DFT results

compound	space group	case	functional	remark	result
ZnMoN₂(11-20) surface	P6₃mc, No. 186	5.8-Å-thick slab	optB88-vdW	-	DOS near EF (about ±0.2 eV) 0.384 states/eV per atom
ordered HfS₀.₅Se₁.₂₅Te₀.₂₅	Pm, No. 6	Sb on the Se site (site 4 of 5), site fraction 1/20	r2SCAN+D3(BJ)	doubtful	substitution energy E_sub 2.93 eV
YScAu₂Ga₂(11-20) surface	P-3m1, No. 164	4.4-Å-thick slab	HISS	doubtful: it includes the strain energy of another functional's geometry	E_surf 1.47 J/m2
Sr₆RhSb₂(10-10) surface	P-62m, No. 189	22.5-Å-thick slab	MS-B86bl	doubtful: it includes the strain energy of another functional's geometry	E_surf 0.34 J/m2